Simulation summary

r2SCAN+rVV10 run on Hf0.5Zr0.5O2 in the polar orthorhombic Pca2_1 structure with Mo replacing 12.5% of the cations and 6.25% of the cation sites left empty for charge compensation, mechanically free, single Zr14Hf12Mo4O64 SQS, monodomain, long axis as 1, polarization as 3, sign of P taken from the fluorite reference (remark: functionals disagree widely) finished: e33^clamped-ion = 0.36 C/m2, piezoelectric tensor component e33, internal-displacement contribution = -1.56 C/m2